r²SCAN run on TiGaB (P-6m2) finished: volume = 12.2 Å³ per atom